DFT results

| Compound | Symmetry | Theory | Te 5p orbital occupancy per atom | Centre of gravity of the occupied Te 5p states with respect to the Fermi energy [eV] |
|---|---|---|---|---|
| CuPd₆Te | C2/m | r2SCAN | 3.8 | -5.45 |